DFT results

Q: What does r2SCAN give for a Zn atom (bonded to 4 O; 3.54 Å from the defect) at an O vacancy holding two H (charge +2; as one H on metal and a hydroxyl; the missing O was bonded to 4 Zn; nearest metals Zn at 1.9 Å, Zn at 2.0 Å, Zn at 2.4 Å, Zn at 2.7 Å and Zn at 3.5 Å) in a-GaZnO (Ga:Zn = 1:5) (remark: not checked against measurements; a learned potential made the glass; without the cell's charged background, about 0.2 eV higher per unit of positive charge; with the core hole its sign may differ)?
A: The initial-state Zn 1s binding-energy shift (relative to its element's mean in the defect-free film) is -0.09 eV and the initial-state Zn 1s binding-energy shift (relative to the same atom without the defect) is 0.12 eV.

Task: estimate the r2SCAN result for a Zn atom (bonded to 4 O; 3.42 Å from the defect) at an O vacancy with one H 2.4 Å away (charge -1; as H on metal; the missing O was bonded to 1 In and 3 Zn; the metals nearest to the vacant site are In at 1.7 Å, Zn at 1.8 Å, Zn at 2.0 Å, Zn at 2.3 Å and In at 3.3 Å) in a-InZnO (In:Zn = 1:3) (remark: not checked against measurements; a learned potential made the glass; it may ionize in a larger cell; metals trap two of the electrons, and in HSE06 such forms are almost never as stable as charge +1; without the cell's charged background, about 0.2 eV higher per unit of positive charge; with the core hole its sign may differ).
Answer: initial-state Zn 1s binding-energy shift (relative to its element's mean in the defect-free film) 0.11 eV and initial-state Zn 1s binding-energy shift (relative to the same atom without the defect) -0.03 eV

Q: What does r2SCAN give for a Zn atom (bonded to 4 O; 3.74 Å from the defect) at interstitial H (charge -1; as H on metal; nearest metals Zn at 1.7 Å, Zn at 1.8 Å, Zn at 1.9 Å, Zn at 2.6 Å and Zn at 3.3 Å) in amorphous Ga-Zn oxide (Ga:Zn = 1:2) (remark: not checked against measurements; a learned potential made the glass; usually not the lowest form at this charge; without the cell's charged background, about 0.2 eV higher per unit of positive charge; with the core hole its sign may differ)?
A: The initial-state Zn 1s binding-energy shift (relative to its element's mean in the defect-free film) is -0.49 eV and the initial-state Zn 1s binding-energy shift (relative to the same atom without the defect) is -0.07 eV.

Task: estimate the r2SCAN result for a Zn atom (bonded to 4 O; 3.40 Å from the defect) at interstitial H (charge -1; as a hydroxyl; nearest metals Zn at 2.2 Å, In at 2.5 Å, Zn at 2.5 Å, Zn at 2.6 Å and Zn at 2.7 Å) in amorphous In-Zn oxide (In:Zn = 1:2) (remark: not checked against measurements; a learned potential made the glass; it may ionize in a larger cell; metals trap two of the electrons, and in HSE06 such forms are almost never as stable as charge +1; includes a lasting rearrangement of the glass; without the cell's charged background, about 0.2 eV higher per unit of positive charge; with the core hole its sign may differ).
Answer: initial-state Zn 1s binding-energy shift (relative to its element's mean in the defect-free film) 0.34 eV and initial-state Zn 1s binding-energy shift (relative to the same atom without the defect) -0.09 eV

Task: estimate the r2SCAN result for a Zn atom (bonded to 4 O; 3.77 Å from the defect) at interstitial H (charge +1; as a hydroxyl; nearest metals Ga at 2.3 Å, Zn at 2.4 Å, Zn at 2.5 Å, Zn at 2.5 Å and Ga at 2.9 Å) in reduced-density amorphous InGaZnO₄ (ρ = 5.53 g cm⁻³) (remark: not checked against measurements; a learned potential made the glass; without the cell's charged background, about 0.2 eV higher per unit of positive charge; with the core hole its sign may differ).
Answer: initial-state Zn 1s binding-energy shift (relative to its element's mean in the defect-free film) 0.23 eV and initial-state Zn 1s binding-energy shift (relative to the same atom without the defect) -0.21 eV

Task: estimate the r2SCAN result for a Zn atom (with a share of the trapped electrons; neighbours O at 1.94, 2.01 and 2.16 Å; nearest metal Ga at 2.53 Å; 1.73 Å from the defect) at an O vacancy with one H 2.5 Å away (charge -1; as H on metal; the missing O was bonded to 1 Ga and 2 Zn; the metals nearest to the vacant site are Ga at 1.6 Å, Zn at 1.7 Å, Zn at 2.2 Å, Ga at 2.9 Å and Ga at 3.3 Å) in a-GaZnO (Ga:Zn = 1:1) (remark: not checked against measurements; a learned potential made the glass; metals trap two of the electrons; without the cell's charged background, about 0.2 eV higher per unit of positive charge; with the core hole its sign may differ).
Answer: initial-state Zn 1s binding-energy shift (relative to its element's mean in the defect-free film) 0.60 eV and initial-state Zn 1s binding-energy shift (relative to the same atom without the defect) 0.57 eV

Task: estimate the r2SCAN result for a Zn atom (bonded to 4 O; 3.18 Å from the defect) at an O vacancy (charge +2; the missing O was bonded to 4 In; nearest metals In at 2.2 Å, In at 2.3 Å, In at 2.4 Å, In at 2.8 Å and Zn at 3.2 Å) in a-InZnO (In:Zn = 1:1) (remark: not checked against measurements; a learned potential made the glass; without the cell's charged background, about 0.2 eV higher per unit of positive charge; with the core hole its sign may differ).
Answer: initial-state Zn 1s binding-energy shift (relative to its element's mean in the defect-free film) -0.32 eV and initial-state Zn 1s binding-energy shift (relative to the same atom without the defect) 0.03 eV

Task: estimate the r2SCAN result for a Zn atom (bonded to 4 O; 3.64 Å from the defect) at an O vacancy (charge +2; the missing O was bonded to 2 In and 1 Zn; nearest metals Zn at 2.3 Å, In at 2.3 Å, In at 2.8 Å, In at 3.1 Å and In at 3.2 Å) in amorphous oxide with a metal composition of In:Ga:Zn = 2:1:3 (remark: not checked against measurements; a learned potential made the glass; without the cell's charged background, about 0.2 eV higher per unit of positive charge; with the core hole its sign may differ).
Answer: initial-state Zn 1s binding-energy shift (relative to its element's mean in the defect-free film) 0.24 eV and initial-state Zn 1s binding-energy shift (relative to the same atom without the defect) -0.01 eV

Task: estimate the r2SCAN result for a Zn atom (bonded to 4 O; 3.41 Å from the defect) at interstitial H (charge -1; as H on metal; nearest metals Ga at 1.6 Å, Ga at 1.7 Å, Ga at 2.8 Å, Ga at 3.0 Å and Ga at 3.1 Å) in a-GaZnO (Ga:Zn = 5:1) (remark: not checked against measurements; a learned potential made the glass; usually not the lowest form at this charge; without the cell's charged background, about 0.2 eV higher per unit of positive charge; with the core hole its sign may differ).
Answer: initial-state Zn 1s binding-energy shift (relative to its element's mean in the defect-free film) 0.22 eV and initial-state Zn 1s binding-energy shift (relative to the same atom without the defect) -0.28 eV

Q: What does r2SCAN give for a Zn atom (bonded to 4 O; 3.00 Å from the defect) at interstitial H (charge -1; as H on metal; nearest metals Ga at 1.6 Å, In at 2.0 Å, Zn at 3.0 Å, Ga at 3.1 Å and In at 3.5 Å) in amorphous In-Ga-Zn oxide (In:Ga:Zn = 2:3:1) (remark: not checked against measurements; a learned potential made the glass; usually not the lowest form at this charge; includes a lasting rearrangement of the glass; without the cell's charged background, about 0.2 eV higher per unit of positive charge; with the core hole its sign may differ)?
A: The initial-state Zn 1s binding-energy shift (relative to its element's mean in the defect-free film) is -0.21 eV and the initial-state Zn 1s binding-energy shift (relative to the same atom without the defect) is -0.07 eV.

Q: What does r2SCAN give for a Zn atom (bonded to 4 O; 3.89 Å from the defect) at an O vacancy with one H 3.3 Å away (charge -1; as H on metal; the missing O was bonded to 3 In and 1 Zn; the metals nearest to the vacant site are In at 1.8 Å, In at 1.9 Å, In at 2.0 Å, In at 3.4 Å and In at 3.5 Å) in amorphous In-Zn oxide (In:Zn = 2:1) (remark: not checked against measurements; a learned potential made the glass; metals trap two of the electrons, and in HSE06 such forms are almost never as stable as charge +1; without the cell's charged background, about 0.2 eV higher per unit of positive charge; with the core hole its sign may differ)?
A: The initial-state Zn 1s binding-energy shift (relative to its element's mean in the defect-free film) is -0.07 eV and the initial-state Zn 1s binding-energy shift (relative to the same atom without the defect) is -0.10 eV.

Q: What does r2SCAN give for a Zn atom (bonded to 4 O; to 5 O without the defect; 2.62 Å from the defect) at an O vacancy holding two H (charge +2; as one H on metal and a hydroxyl; the missing O was bonded to 2 In and 2 Zn; nearest metals Zn at 1.9 Å, In at 2.2 Å, In at 2.5 Å, Zn at 2.6 Å and Ga at 3.3 Å) in amorphous In-Ga-Zn oxide (In:Ga:Zn = 1:1:2) (remark: not checked against measurements; a learned potential made the glass; without the cell's charged background, about 0.2 eV higher per unit of positive charge; with the core hole its sign may differ)?
A: The initial-state Zn 1s binding-energy shift (relative to its element's mean in the defect-free film) is 0.59 eV and the initial-state Zn 1s binding-energy shift (relative to the same atom without the defect) is 0.18 eV.